First-principles data

At the HSE06 + SOC level, In0.4375Al0.4375Ga0.125As/InP on InP(001) shows a conduction band offset E_c(InP) − E_c(In0.4375Al0.4375Ga0.125As) of -0.147 eV, a valence band offset E_v(In0.4375Al0.4375Ga0.125As) − E_v(InP) of 0.238 eV, a theoretical band gap of In0.4375Al0.4375Ga0.125As of 1.293 eV and a theoretical band gap of InP of 1.384 eV.

At the r2SCAN with HSE06 band edges level, the Rh2Sn–AlGaN2(000-1) interface (remark: this method failed its lab check) shows a Schottky barrier to the conduction band of 2.47 eV and a Schottky barrier to the valence band of 1.71 eV.

At the r2SCAN with HSE06 band edges level, the Nb2Se3–Si(110) interface (remark: this method failed its lab check) shows a Schottky barrier to the conduction band of 0.54 eV and a Schottky barrier to the valence band of 0.58 eV.

At the r2SCAN+rVV10 level, the perovskite NdGaO3(100)/cubic CaF2(110) interface shows an ideal work of separation (W_sep) of 1.23 J/m^2, a minimum atom–atom distance between film and substrate of 2.28 Å and an interface dipole (ID) of 1.33 eV.